DFT results

Crystal & System & Method & Remark & out-of-plane IR intensity per cell [km/mol] \\
\hline
α-cristobalite SiO2(101) with 4.9 single silanols per nm² & band of the O-H stretch of weakly hydrogen-bonded OH bonded to Si (the lower in wavenumber of 2 such; one mode per cell) at the reacting site before the step Hf-O-H* + TiCl4 → Hf-O-TiCl3* + HCl (earlier: HfCl4 binds at O-H and loses Cl as HCl, then H2O replaces the grafted group's Cl with OH, releasing HCl (three times)), 1.6 nm² cell & r²SCAN+rVV10 & not checked against measurements & 16 \\
β-Si$_{3}$N$_{4}$(0001) with NH$_{2}$ and NH coverages of 6.0 and 6.0 nm⁻² & band of the symmetric N-H stretch of NH2 bonded to Hf (the higher in wavenumber of 2 such; one mode per cell) at the reacting site after the step N-H* + N-Hf(NH2)3* → (N)2Hf(NH2)2* + NH3 (earlier: HfCl4 binds at N-H and loses Cl as HCl, then NH3 replaces the grafted group's Cl with NH2, releasing HCl (three times)), 1.5 nm² cell & rev-vdW-DF2 & not checked against measurements; the product may have lower forms & 0.1 \\
Mo(110) with no preadsorbed species & band of the C-H stretch of CH bonded to two C and two Mo (4 modes per cell) at the reacting site before the step C5H5* → C5H4* + H* (earlier: Cp is adsorbed alone), 1.1 nm² cell & r²SCAN+rVV10 & not checked against measurements & 1.0 \\
germanium (001) (clean, 2x1 reconstruction) & band of the rock of CH3 bonded to Si (mixed with the wag of SiH2 bonded to C and Ge; 2 modes per cell) at the reacting site after the step SiH3CH3(g) → SiH2CH3* + H* (at the two atoms of one dimer (bare Ge and bare Ge)), 2.6 nm² cell & r²SCAN+rVV10 & not checked against measurements; the product may have lower forms & 100 \\
fluorinated α-Al2O3(1-102), with 8.2 terminal F and 8.2 bridging F per nm² & band of the skeletal bend at Al bonded to three F and three O (mixed with the motion of the slab's own bonds; Al-F stretch of F bonded to three Al; 2 modes per cell), 1.2 nm² cell & r²SCAN+rVV10 & not checked against measurements; less sure, as it couples to atoms that were held & 0.0 \\
O/Ir(111) at θ = 1/4 ML, fcc hollow sites, (2×2) & band of the scissor of CH2 bonded to two C (the higher in wavenumber of 2 such; one mode per cell) at the reacting site after the step Ru(EtCp)2 → C14H17Ru* + H* (Ru(EtCp)2 dissociates at a C-H bond of an ethyl's CH3), 1.0 nm² cell & rev-vdW-DF2 & not checked against measurements; the product may have lower forms & 0.3 \\
hydroxylated wurtzite ZnO(0001) (5.6 bridging OH/nm²) & band of the torsion of OH bonded to Zn (one mode per cell) at the reacting site after the step O-H* + HfCl4 → O-HfCl3* + HCl, 1.1 nm² cell & r²SCAN+rVV10 & not checked against measurements; the slab has an unscreened polarization field; the product may have lower forms; less sure, as it couples to atoms that were held & 14 \\
AlN(10-10), with one NH2 on each top Al and one H on each top N & band of the symmetric N-C stretch of CH3 bonded to N (3 modes per cell) at the reacting site after the step N-H* + Hf(NMe2)4 → N-Hf(NMe2)3* + HNMe2, 0.9 nm² cell & r²SCAN+rVV10 & not checked against measurements; noisy force constants; the product may have lower forms & 46 \\
amorphous InGaZnO$_{4}$ surface carrying 6.9 × 10¹⁴ OH/cm² & band of the skeletal bend at Si bonded to two C, N and O (mixed with the skeletal bend at N bonded to two C and Si; In-O stretch of OH bonded to Ga and In; one mode per cell) at the reacting site before the step O-H* + O-SiMe2(NMe2)* → (O)2SiMe2* + HNMe2 (earlier: SiMe2(NMe2)2 binds at O-H and loses NMe2 as HNMe2), 1.2 nm² cell & rev-vdW-DF2 & not checked against measurements; one small patch, and a learned potential made the glass; less sure, as it couples to atoms that were held & 7.5 \\
hydroxylated monoclinic HfO2(-111), with 2.3 terminal OH and 2.3 bridging OH per nm² & band of the symmetric C-H stretch of CH3 bonded to C (one mode per cell) at the reacting site after the step O-H* + Ru(EtCp)(dmpd) → O-Ru(EtCp)* + Hdmpd (dmpd = 2,4-dimethylpentadienyl), 1.3 nm² cell & rev-vdW-DF2 & not checked against measurements; the product may have lower forms & 0.1 \\
otherwise H-saturated Si(110) surface & band of the bend of SiH bonded to Ge and two Si (2 modes per cell) beside the reacting site before the step BH3(g) → BH2* + H* (at two bonded surface atoms (bare Ge and bare Ge)), 1.3 nm² cell & PBEsol & not checked against measurements & 0.9 \\
Co(0001) with no preadsorbed species & band of the symmetric Co-Mo stretch of Mo bonded to three Cl, five Co and O (mixed with the motion of the slab's own bonds; one mode per cell) at the reacting site after the step MoOCl4 → MoOCl3* + Cl*, 0.8 nm² cell & PBEsol & not checked against measurements; the product may have lower forms; less sure, as it couples to atoms that were held & 0.0 \\
hydroxylated (0001) surface of hexagonal La$_{2}$O$_{3}$ with 10.0 OH groups per square nanometer & band of the bend of OH bonded to two La (mixed with the bend of OH bonded to three La; the 2nd highest in wavenumber of 3 such; one mode per cell) at the reacting site before the step O-H* + HfCl4 → O-HfCl3* + HCl, 1.2 nm² cell & rev-vdW-DF2 & not checked against measurements; one of several forms of this termination & 33 \\
bare Ru(0001) & band of the Ru-O stretch of O bonded to Mo and Ru (mixed with the Mo-Cl stretch of Cl bonded to Mo; the higher in wavenumber of 2 such; one mode per cell) at the reacting site before the step MoO2Cl* → MoO2* + Cl* (earlier: MoO2Cl2 dissociates at its bond to Cl), 1.0 nm² cell & rev-vdW-DF2 & not checked against measurements & 22 \\